Formula; Space group; System; Theory; Hole mass (harmonic mean over directions) [m_e]
MgZn3SeTe3; P3m1; on the lattice of MgCd3SeTe3; PBEsol+D3(BJ); 0.171